| Compound | Case | Theory | Remark | Transition level above valence band of orthorhombic HfO2 (-1/-2) [eV] |
|---|---|---|---|---|
| O vacancy with 2 H atoms added near the interface between orthorhombic HfO2(100) and amorphous SiO2 | 0.7 Å into the orthorhombic HfO2 from interface 1 | TASK | one site in one model; one charge is only metastable; the same calculation in HSE06 missed its lab check | 6.02 |